With r²SCAN, we obtain for TiTaCrRh (space group F-43m) a ΔH$_{f}$ of -0.33 eV atom⁻¹.

With r²SCAN, we obtain for Ca2NiIr3Sn4 (space group P-4m2) a NN Ir–Sn separation of 2.60 Å, a NN Ni–Sn separation of 2.60 Å and a NN Ca–Sn separation of 3.37 Å.

With r²SCAN shifted to the HSE06 gap, we obtain for Nd$_{2}$(HPO$_{3}$)$_{3}$·H$_{2}$O (space group P2$_{1}$/c) a n$_{∞}$ of 1.67, an optical dielectric constant of 2.79, a RI at 589 nm of 1.69, a long-wavelength birefringence of 0.040, a birefringence (λ = 589 nm) of 0.042 and an Abbe coefficient of 64.

With HSE, we obtain for In$_{2}$CrF$_{8}$ (space group C2/m) a calculated electronic band gap of 1.69 eV.